First-principles data

theta-Al2O3 (space group C2/m), hafnium–hafnium complex (Hf_Al–Hf_Al), charge +1, spin 1/2, on the Al site with 6 O at a mean 1.93 Å and the Al site with 6 O at a mean 1.93 Å, about Cs symmetry, nucleus: Al with 4 O at 1.74 to 1.78 Å, 3.25 Å from the atom with the most spin, mean of 2 alike; DFT-HSE06; quadrupole coupling eQVzz/h of ²⁷Al 4.92 MHz; field-gradient asymmetry η 0.60; net spin on the atom (in its Voronoi cell) 0.003 electrons; net s spin on the atom (in its PAW sphere) 0.001 electrons; net p spin on the atom (in its PAW sphere) 0.001 electrons; net d spin on the atom (in its PAW sphere) 0.001 electrons
wurtzite AlN, titanium–silicon complex (Ti_Al–Si_Al), charge +1, spin 1/2, about C1 symmetry, nucleus: Al with 4 N at 1.88 to 1.89 Å, 3.13 Å from the atom with the most spin; DFT-HSE06; quadrupole coupling eQVzz/h of ²⁷Al -1.78 MHz; field-gradient asymmetry η 0.60; net spin on the atom (in its Voronoi cell) 0.004 electrons; net s spin on the atom (in its PAW sphere) 0.001 electrons; net p spin on the atom (in its PAW sphere) 0.001 electrons